First-principles data

compound & case & theory & remark & trap energy E$_{T}$ − E$_{V}$ for the 0/-1 transition, with E$_{V}$ of 4H-SiC [eV] & trap energy E$_{T}$ − E$_{V}$ for the -1/-2 transition, with E$_{V}$ of 4H-SiC [eV] \\
\hline
a C vacancy near the interface of SiO2 on 4H-SiC(11-20) & 5.3 Å into the 4H-SiC from interface 2, at a site bonded to 4 Si & TASK & one site in one model; a metastable level in HSE06; the same calculation in HSE06 missed its lab check & 2.61 & 2.35 \\